First-principles data

Within DD-PBE0 on HSE06 geometries, Hf on Si's site next to Hf on Si's site in β-Si3N4 (space group P63/m) (charge -1, spin 1/2, about C1 symmetry, nucleus: Si with 4 N at 1.64 to 1.74 Å, 3.1 Å from the atom with the most spin) is found to have an integrated spin magnetization in the atom's Voronoi volume of 0.014 electrons.
a V_O filled by one H in amorphous In-Sn-O, In:Sn = 1:1 (EF = EC, with ½O2 and ½H2 as reference states) was studied in r2SCAN meta-GGA (remark: a learned potential made the glass; not checked against measurements), where its standard deviation of the site-dependent formation energy for the charge state q = +1 equals 0.47 eV.
Within DD-PBE0 on HSE06 geometries, interstitial H in ZrSiO4 (space group I41/amd) (charge 0, spin 1/2, about C1 symmetry, nucleus: Zr with 8 O at 2.16 to 2.34 Å and 1 H at 2.53 Å, with the most spin) (remark: hardly checked against measurements for such a metal; this charge is never the stable one; the orbital term is left out, and may be large; the isotropic part lacks core polarization) is found to have a ⁹¹Zr anisotropic hyperfine coupling constant b (A∥ = a + 2b) of 27.0 MHz.
A Cr-on-Al substitution (Cr_Al) in hexagonal vanadium aluminum carbide (V2AlC) (space group P6_3/mmc, hexagonal) was studied in PBEsol on r²SCAN geometries, where its μ(Cr) equals 1.51 μB.